Computed values

ordered Ga0.75Al0.25P [Cm] by r2SCAN → volume per atom 20.5 Å³/atom